r2SCAN+rVV10 gives HCOOH adsorbed on the clean InP(110) surface (non-dissociative adsorption, θ = 0.68 nm⁻²) a deformation energy of the surface of 0.08 eV, a deformation energy of the adsorbate of 0.13 eV, an interaction energy of the deformed adsorbate and surface of -1.20 eV, a nonlocal dispersion term of the adsorption energy of -0.17 eV, a zero-point energy change on adsorption of 0.01 eV and a highest harmonic wavenumber of the adsorbate of 3057 cm-1. r2SCAN+rVV10 predicts that HfCp(NMe2)3 adsorbed on Si(100)-(2×1), with one NH2 and one H on each dimer, and every NH2 on the same side of the row (non-dissociative adsorption, θ = 0.85 nm⁻²) has a deformation energy of the surface of 0.05 eV, a deformation energy of the adsorbate of 0.04 eV, an interaction energy of the deformed adsorbate and surface of -0.83 eV and a nonlocal dispersion term of the adsorption energy of -0.55 eV.